Simulation summary

compound  space group  functional  E$_{form}$ [eV/atom]
(VO)2P2O7  Pbcn  r²SCAN+U  -2.47
CuMnS$_{2}$  R3m  DFT-r2SCAN  -0.68
ZrZnGa$_{2}$  P4$_{2}$/mmc  DFT-r2SCAN  -0.53
Hf3In2B4  P-6m2  DFT-r2SCAN  -0.75
MoHg$_{7}$As$_{7}$P$_{6}$  R3  r²SCAN+rVV10  0.14
RbCuZrS$_{3}$  Pnma  DFT-r2SCAN  -1.48
Sc$_{3}$Ti$_{2}$Ge$_{3}$  P6$_{3}$/mcm  DFT-r2SCAN  -0.85
Re4MnC3  P-6m2  DFT-r2SCAN  0.01
BiGaS$_{3}$  Ama2  r²SCAN+rVV10  -0.59
Cs$_{3}$O(PF$_{6}$)  P4/mbm  r²SCAN+rVV10  -2.56
Sc16Ge11Te  P-4  DFT-r2SCAN  -0.93
Ho$_{2}$Zn(SO$_{4}$)$_{2}$(TeO$_{3}$)$_{2}$  P$\bar{1}$  DFT-r2SCAN  -2.09